compound  symmetry  theory  result
triclinic Ba2UNpO6  No. 2  r²SCAN+U  electron density-of-states effective mass 1.3 m_e; effective density of states for electrons at T = 300 K 3.8e+19 cm^-3; energy of the next same-spin conduction band above the lowest conduction band 0.01 eV; energy distance to the bottom of the conduction band of opposite spin 0.50 eV; mh* 2.6 m_e; m*_DOS,h 1.6 m_e
rhombohedral GdAt3  No. 148  r²SCAN+rVV10  electron density-of-states effective mass 45 m_e; effective density of states for electrons at T = 300 K 7.7e+21 cm^-3; energy of the next same-spin conduction band above the lowest conduction band 0.01 eV; mh* 0.94 m_e; m*_DOS,h 1.3 m_e; valence band effective density of states Nv at 300 K 3.6e+19 cm^-3
orthorhombic Zn2GeAs4  No. 62  r2SCAN meta-GGA  electron density-of-states effective mass 0.48 m_e; effective density of states for electrons at T = 300 K 8.4e+18 cm^-3; spacing of the two lowest CBs 0.00 eV; mh* 0.55 m_e; m*_DOS,h 0.58 m_e; valence band effective density of states Nv at 300 K 1.1e+19 cm^-3
orthorhombic Ca2ZnHfS5  No. 36  r2SCAN meta-GGA  electron density-of-states effective mass 0.97 m_e; effective density of states for electrons at T = 300 K 2.4e+19 cm^-3; spacing of the two lowest CBs 0.20 eV; mh* 0.64 m_e; m*_DOS,h 0.72 m_e; valence band effective density of states Nv at 300 K 1.5e+19 cm^-3
NaNpSeS  R3m  r²SCAN+rVV10  electron density-of-states effective mass 1.4 m_e; effective density of states for electrons at T = 300 K 4e+19 cm^-3; energy of the next same-spin conduction band above the lowest conduction band 0.04 eV; mh* 0.67 m_e; m*_DOS,h 1.7 m_e; valence band effective density of states Nv at 300 K 5.7e+19 cm^-3
monoclinic Cs2NaNiF6  No. 12  r²SCAN+U  electron density-of-states effective mass 5.8 m_e; effective density of states for electrons at T = 300 K 3.5e+20 cm^-3; energy of the next same-spin conduction band above the lowest conduction band 0.18 eV; energy distance to the bottom of the conduction band of opposite spin 1.44 eV; m*_DOS,h 15 m_e; valence band effective density of states Nv at 300 K 1.5e+21 cm^-3
hexagonal Sn5W8O22  No. 176  r²SCAN+U  electron density-of-states effective mass 5.7 m_e; effective density of states for electrons at T = 300 K 3.4e+20 cm^-3; spacing of the two lowest CBs 0.00 eV; mh* 1.5 m_e; m*_DOS,h 3.3 m_e; valence band effective density of states Nv at 300 K 1.5e+20 cm^-3
triclinic C12H14N2O3S  No. 2  r²SCAN+rVV10  electron density-of-states effective mass 6.4 m_e; effective density of states for electrons at T = 300 K 4.1e+20 cm^-3; spacing of the two lowest CBs 0.12 eV; mh* 33 m_e; m*_DOS,h 14 m_e; valence band effective density of states Nv at 300 K 1.3e+21 cm^-3
monoclinic LaMnF7  No. 14  r²SCAN+U  electron density-of-states effective mass 20 m_e; effective density of states for electrons at T = 300 K 2.2e+21 cm^-3; energy of the next same-spin conduction band above the lowest conduction band 0.00 eV; m*_DOS,h 22 m_e; valence band effective density of states Nv at 300 K 2.5e+21 cm^-3; separation of the two highest valence bands in the VBM spin channel 0.00 eV
beta-LiUO2(AsO4)  -  r2SCAN meta-GGA  electron density-of-states effective mass 30 m_e; effective density of states for electrons at T = 300 K 4e+21 cm^-3; spacing of the two lowest CBs 0.03 eV; mh* 14 m_e; m*_DOS,h 11 m_e; valence band effective density of states Nv at 300 K 9.4e+20 cm^-3
trigonal BaPt(AsO4)2  No. 147  r2SCAN meta-GGA  electron density-of-states effective mass 9.0 m_e; effective density of states for electrons at T = 300 K 6.8e+20 cm^-3; spacing of the two lowest CBs 0.04 eV; mh* 5.7 m_e; m*_DOS,h 13 m_e; valence band effective density of states Nv at 300 K 1.2e+21 cm^-3
triclinic C36H38  No. 2  r²SCAN+rVV10  electron density-of-states effective mass 8.7 m_e; effective density of states for electrons at T = 300 K 6.4e+20 cm^-3; spacing of the two lowest CBs 0.73 eV; mh* 7.9 m_e; m*_DOS,h 8.3 m_e; valence band effective density of states Nv at 300 K 6e+20 cm^-3
RbRa2Fe2F9  P1  r²SCAN+U  electron density-of-states effective mass 3.2 m_e; effective density of states for electrons at T = 300 K 1.4e+20 cm^-3; energy of the next same-spin conduction band above the lowest conduction band 0.01 eV; energy distance to the bottom of the conduction band of opposite spin 0.03 eV; m*_DOS,h 22 m_e; valence band effective density of states Nv at 300 K 2.5e+21 cm^-3
triclinic C20H24N2O6  No. 2  r²SCAN+rVV10  electron density-of-states effective mass 2.3 m_e; effective density of states for electrons at T = 300 K 8.6e+19 cm^-3; spacing of the two lowest CBs 1.25 eV; mh* 6.7 m_e; m*_DOS,h 7.0 m_e; valence band effective density of states Nv at 300 K 4.6e+20 cm^-3
rhombohedral BaSrF4  No. 166  r2SCAN meta-GGA  electron density-of-states effective mass 0.52 m_e; effective density of states for electrons at T = 300 K 9.3e+18 cm^-3; spacing of the two lowest CBs 2.09 eV; mh* 18 m_e; m*_DOS,h 34 m_e; valence band effective density of states Nv at 300 K 5e+21 cm^-3
monoclinic Cs2Na2P2Se6  No. 12  r²SCAN+rVV10  electron density-of-states effective mass 0.66 m_e; effective density of states for electrons at T = 300 K 1.4e+19 cm^-3; spacing of the two lowest CBs 0.40 eV; mh* 1.1 m_e; m*_DOS,h 1.7 m_e; valence band effective density of states Nv at 300 K 5.7e+19 cm^-3